First-principles data

We ran r²SCAN+D4 on tetragonal Ag4Cl5Na (I4/mmm) (remark: without LO-TO splitting) and found that its ω_max(Γ) is 203 cm-1.
When scheelite calcium wolframate (uniaxial strain ∥ [001]: -1%) is calculated with r²SCAN, the cell length a is 5.255 Å, the unit-cell edge length c is 11.23 Å, the mass density is 6.169 g/cm³, the average nearest-neighbour interatomic distance is 1.895 Å, the shortest Ca–neighbor distance in the first coordination shell is 2.423 Å and the distance from calcium to the furthest atom in its first coordination sphere is 2.473 Å. Experiment gives unstrained CaWO4 (scheelite, I41/a) a = 5.24, c = 11.38 Å and a density of 6.1 g/cm³ (single crystal).